- orthorhombic NiPd5GeSi2 (Amm2, #38), (010) facet, 11.3 Å thick layer: PBEsol surface energy 1.69 J/m^2
- orthorhombic VTi2Si2Ge (Cmmm, #65), (010) facet, 10.7 Å thick layer: PET-OMat-S (machine-learned potential) surface energy 0.96 J/m^2
- half-Heusler RuZrSb, (110) facet, 6.6 Å thick layer: r²SCAN surface energy 1.50 J/m^2
- Mg4Au3In (R-3m), (10-10) surface, 5.4 Å film: r²SCAN (remark: doubtful: the cells may differ in a second way, such as a distortion that only some of them made, so their differences needn't come from the stated change) surface energy 0.78 J/m^2
- monoclinic Al2GaInO6 (C2/c, #15), (001) facet, 7.8 Å thick layer: HSE06 surface energy 1.42 J/m^2
- ScTi4Rh5 (P4/mmm), (101) surface, 11.7 Å film: r²SCAN surface energy 2.18 J/m^2
- orthorhombic PtNp (Cmcm, #63), (010) facet, 5.1 Å thick layer: LDA surface energy 1.39 J/m^2
- tetragonal AuVNb2 (P4/mmm, #123), (110) facet, 4.6 Å thick layer: r2SCAN+SOC surface energy 1.88 J/m^2
- tetragonal Al2Ta3 (P4/mbm, #127), (100) facet, 13.8 Å thick layer: HISS+SOC (remark: doubtful: it includes the strain energy of another functional's geometry) surface energy 3.16 J/m^2
- tetragonal Co2CaSiP (I4mm, #107), (100) facet, 5.7 Å thick layer: r²SCAN surface energy 1.78 J/m^2
- Ga3BN2P2 (P3m1), (11-20) surface, 5.0 Å film: PBEsol surface energy 0.79 J/m^2
- orthorhombic Ga6ZnMg5 (Immm, #71), (001) facet, 6.3 Å thick layer: HISS (remark: doubtful: it includes the strain energy of another functional's geometry) surface energy 0.73 J/m^2